{"formula": "ordered InTe0.5Se0.5", "sg": "Fmmm", "case": "(010) plane strained biaxially by -1.5%", "xc": "mBJ", "theoretical bandgap energy [eV]": 0.20}